First-principles data

compound  symmetry  case  method  remark  result
alpha-quartz SiO$_{2}$  #154  interstitial germanium diffusion, path: the lowest for long-range travel along one line, charge +2  r²SCAN  not checked against measurements  E$_{m}$(ΔV/V$_{0}$ = -1.5%, hydrostatic strain) 0.106 eV; E$_{m}$(ΔV/V$_{0}$ = +1.5%, hydrostatic strain) 0.112 eV; hopping barrier for (001) biaxial strain of -2% 0.104 eV; hopping barrier for (001) biaxial strain of +2% 0.119 eV; E$_{m}$ under [100] uniaxial stress at -1% strain (most favourable orientation) 0.098 eV; E$_{m}$ under [100] uniaxial stress at +1% strain (most favourable orientation) 0.083 eV
gas-phase dissociative electron attachment e⁻ + MoCp2Me2 → MoCp2Me + CH3⁻  -  -  ωB97M-V//ωB97X-D3(BJ)  not checked against measurements  thermodynamic threshold energy at 0 K 1.76 eV
5-layer stack of BN in Ab Bc Ca Bc Ab stacking  -  stacking sequence read from the bottom up, capital letters denote anions  optB86b-vdW  not checked against measurements  lattice parameter fixed to that of the isolated monolayer 2.510 Å; per-interface interlayer cohesive energy 25.52 meV/Å^2; change in electrostatic potential from the bottom vacuum to the top vacuum 0.0 mV; out-of-plane 2D polarization (positive upward) 0.000 pC/m
amorphous Al$_{2}$O$_{3}$ with 7.2×10¹⁴ OH/cm²  -  inhibitor layer of benzenethiol (bound by PhSH + OH* → C6H5S* + H2O), 1.11 nm² supercell  ωB97M-V//r2SCAN+rVV10  r2SCAN+rVV10 missed its lab check on layers' densities and losses; one patch of a glass that a learned potential made; the full layer is unfavourable at 200 °C and 100 Pa; the slab has a lower form  saturated surface coverage, with filling stopped when sites run out or the energy gain per further molecule is more than 0.6 eV below that of the first 3.6 molecules per nm²
titanium silicide TiSi$_{2}$  #70  niobium replacing silicon (Nb$_\text{Si}$), lattice parameters ordered a < b < c  RPBE  not checked against measurements  ΔE$_{f}$ relative to the most stable Nb site (Ti-rich limit set by E$_{f}$ = 0 for a native defect) 0.66 eV; ΔE$_{f}$ relative to the most stable Nb site (Si-rich limit set by E$_{f}$ = 0 for a native defect) 5.71 eV; ΔE$_{f}$ relative to the most stable Nb site (midpoint chemical potentials) 3.19 eV
thermal atomic layer deposition of rhodium on Rh(111) from Rh(hfac)(CO)$_{2}$ followed by NH$_{3}$ and then H$_{2}$  -  doses: 10 Pa for 2 s then 100 Pa for 10 s then 100 Pa for 10 s, with 5 s purges, hfac: hexafluoroacetylacetonate  a mean-field microkinetic model on rev-vdW-DF2 (worse than guessing on published processes)  this model missed its lab check; the model has no sink for the precursor's carbon, so any that stays limits growth; self-limited growth  net number of Rh atoms deposited per unit area per cycle at 200 °C 2.6 atoms/nm²; net number of Rh atoms deposited per unit area per cycle at 300 °C 3.6 atoms/nm²; net number of Rh atoms deposited per unit area per cycle at 400 °C 3.1 atoms/nm²
baddeleyite-type HfO$_{2}$  -  fluorine–carbon defect pair (F$_\text{i}$–C$_\text{O}$), charge 0, spin 1/2, on the O site with 3 Hf at a mean 2.08 Å, about C1 symmetry, nucleus: Hf with 7 O at 2.09 to 2.27 Å and 1 C at 2.21 Å, 2.21 Å from the atom with the most spin  PBEsol on HSE06 geometries  a lower, rearranged state exists  net spin within the atom's Voronoi cell -0.010 electrons
reaction Ru(acac)3(g) + 9 HCOOH(g) → Ru(s) + 24 CO(g) + 39/2 H2(g)  -  acac: acetylacetonate  ωB97M-V with measured sublimation enthalpies  this method missed its lab check  change in enthalpy on reaction, ΔH, at 298 K 19.95 eV
Ge  Fd-3m  recoiling Ge atom, bonded to 4 Ge, 144-atom cell at 0 K, kicked along [-1 -0.48 0.9], 16° from pointing at a bonded neighbour, on a line that passes 0.7 Å from the Ge atom 2.4 Å ahead, one trajectory after a recoil of 13.1 eV  PBEsol on r2SCAN geometries  not checked against measurements  excess potential energy ΔE$_{pot}$ over the pristine lattice at the trajectory's highest-energy snapshot 9.43 eV
the gas-phase dissociative electron attachment e⁻ + NHEt → C2H5 + NH⁻  -  parent molecule: ethylaminyl radical  CCSD(T)//ωB97X-D3(BJ)  not checked against measurements  thermodynamic threshold energy at 0 K 2.99 eV
aqueous-phase [PtCl(H2O)3]+  -  square-planar geometry, singlet state  B3LYP-D4/C-PCM with 12 explicit outer waters  -  mean length of the Pt–Cl bonds 2.316 Å; average Pt–O$_{w}$ bond distance 2.056 Å; number of H-bonds donated to outer-shell waters 6; number of HOH···solute hydrogen bonds from the outer waters 3
a free-standing (111) film of 5 cation layers cut from monoclinic (P21/c) Hf0.5Zr0.5O2  -  Hf and Zr in alternate planes, at +1.5% biaxial strain, bare  r2SCAN+rVV10  not checked against measurements  xx component of the bulk stress tensor at equal strain (x along the 7.40 Å in-plane cell vector, positive for tension) 5.65 GPa; in-plane σ$_{bulk}$ perpendicular to the 7.40 Å cell edge at the same strain (σ > 0 in tension) 3.81 GPa; magnitude of the in-plane shear component of the bulk stress tensor at the same strain (x along the 7.40 Å cell vector) 0.71 GPa; diagonal component of the surface stress tensor along the 7.40 Å cell edge (tension positive) 4.24 N/m; τ$_{⊥}$ (surface stress normal to the 7.40 Å cell edge, tension positive) 2.15 N/m; absolute off-diagonal component of the surface stress tensor, with one axis along the 7.40 Å cell edge 1.07 N/m
low-density amorphous InGaZnO$_{4}$ (5.53 g/cm³)  -  Ga atom (neighbours O at 1.85, 1.87, 1.87 and 1.88 Å; nearest metal In at 2.93 Å; 3.9 Å from the defect) at an O vacancy holding two H (charge +1; as two H on metals; the missing O was bonded to 1 Ga and 2 Zn; nearest metals Zn at 1.8 Å, Ga at 2.2 Å, Zn at 2.5 Å, Zn at 3.3 Å and Ga at 3.7 Å)  HSE06 on r2SCAN geometries  a learned potential made the glass; the structure isn't a minimum in HSE06; this form is never the stable one in HSE06  local s spin magnetization inside the PAW sphere -0.001 electrons; p component of the local spin magnetization in the PAW sphere -0.002 electrons; l = 2 spin population in the atom's PAW augmentation sphere 0.002 electrons
amorphous In-Ga-Zn oxide (In:Ga:Zn = 1:3:6)  -  O atom (of a hydroxyl; neighbours Ga at 1.97 Å (which has 4 O), Zn at 2.09 Å (4 O), In at 2.52 Å (4 O); H at 0.999 Å; 1.0 Å from the defect) at interstitial H (charge -1; as a hydroxyl; nearest metals Ga at 2.4 Å, Zn at 2.6 Å, In at 2.7 Å, In at 2.7 Å and Zn at 3.0 Å)  LAK on r2SCAN geometries  such values missed their lab check; a learned potential made the glass; metals trap two of the electrons, and in HSE06 such forms are almost never as stable as charge +1; the sign means little, as η is near 1  ¹⁷O QCC (C_Q) -4.39 MHz; quadrupolar asymmetry parameter η$_{Q}$ 0.98
gas-phase dissociation Ti(NMe2)(OH)⁻ → Ti(OH)⁻ + NMe2  -  -  ωB97M-V//ωB97X-D3(BJ)  not checked against measurements  fragmentation energy at 0 K 3.17 eV
freestanding (100)-oriented antipolar Pbca ZrO$_{2}$ thin film with a thickness of 6 cation layers  -  indices referred to a 10.1 × 5.3 × 5.1 Å cell, 1 × (2 N substituting for 3 O) per 27 Å² surface cell on each side  r2SCAN+rVV10  not checked against measurements  ECoN in cation layer 1 from the surface (mean of both sides) 4.8; ECoN in cation layer 2 from the surface (mean of both sides) 6.5; ECoN in cation layer 3 from the surface (mean of both sides) 6.8
H-terminated Si$_{0.5}$Ge$_{0.5}$(100)-(2×1) (one H per dimer atom)  -  O atom (in O3Ru; bonded to Ru; one of 2 alike) of reacted RuO4 (split into O3Ru (on Ge and Si) and O (on Si)), θ = 0.82 nm⁻²  r2SCAN ΔSCF on r2SCAN+rVV10 geometries  its lab check passed, but had no case like this; one random arrangement of the alloy; other products may be lower; less sure, as electrons probably drifted into a level that the hole pulls down  BE(O 1s) relative to E$_{vac}$ of the surface prior to adsorption (single-line experimental calibration) 534.94 eV
gas-phase dissociation CH3C≡CH → CH2C≡CH + H  -  parent molecule: propyne  ωB97M-V//ωB97X-D3(BJ)  not checked against measurements  BDE(0 K) 3.85 eV
the gas-phase reaction Mo(CO)5 + Si(NH2)4 → MoH(NHSi(NH2)3)(CO)5  -  second reactant: a molecular model of an amino group; surface modeled: silicon nitride  transition-state theory with Eckart tunneling on r2SCAN-D4//ωB97X-D3(BJ)  not checked against measurements; the pair has a much lower bound form, so the molecule may stay on the site instead  base-10 logarithm of the limiting high-pressure rate constant k$_{∞}$ in cm³ molecule⁻¹ s⁻¹ at 100 °C -27.0; base-10 logarithm of the limiting high-pressure rate constant k$_{∞}$ in cm³ molecule⁻¹ s⁻¹ at 200 °C -24.4; base-10 logarithm of the limiting high-pressure rate constant k$_{∞}$ in cm³ molecule⁻¹ s⁻¹ at 300 °C -22.7; base-10 logarithm of the limiting high-pressure rate constant k$_{∞}$ in cm³ molecule⁻¹ s⁻¹ at 400 °C -21.5
pseudomorphic Ag overlayer on clean cubic TaN(100)  -  -  r2SCAN+rVV10  this method missed its lab check on wetting; a soft, vacancy-free slab, unlike the real crystal; the slab's layers can slide, which moves energies by 0.2 eV  energy change per atom on transferring metal from its unstrained bulk to monolayer 3 0.02 eV
cerium-doped Hf$_{0.5}$Zr$_{0.5}$O$_{2}$, antipolar orthorhombic phase (Pbca), dopant concentration 6.25% of cation sites  -  epitaxially strained to the (111) plane of the polar phase at -2% biaxial strain, in its own lowest-energy orientation, single Hf$_{15}$Zr$_{15}$Ce$_{2}$O$_{64}$ SQS  GGA-PBEsol  not checked against measurements  computed electronic band gap (counting any defect levels) 2.34 eV
CH$_{3}$F on the Ni/Si-terminated (111) surface of NiSi  -  -  rev-vdW-DF2  -  C–H bond length in the adsorbate 1.10 Å; C–F bond length in the adsorbate 1.41 Å
AlH(N(CH$_{3}$)$_{3}$) on the Al/Co-terminated CoAl(110) surface  -  -  rev-vdW-DF2  -  nearest surface Co distance from adsorbate Al 2.22 Å; minimum Al(ads)-Al(surf) bond distance 2.71 Å; nearest surface Co distance from adsorbate H 1.55 Å; Al–N bond length in the adsorbate 2.02 Å; C–N bond length in the adsorbate 1.49 Å; Al–H bond length in the adsorbate 1.93 Å
H interstitial near the amorphous HfO$_{2}$/amorphous SiO$_{2}$ interface  -  within amorphous SiO$_{2}$, 2.3 Å off interface 2, attached to 1 O in charge state q = +1, to 1 Si in charge state q = -1  r²SCAN  one site in one model; shallow levels aren't counted; its depth differs with its charge  most stable defect charge state with the Fermi energy at the amorphous HfO$_{2}$ valence-band edge 1 e; defect charge state with the Fermi level at the conduction band edge of amorphous HfO$_{2}$ -1 e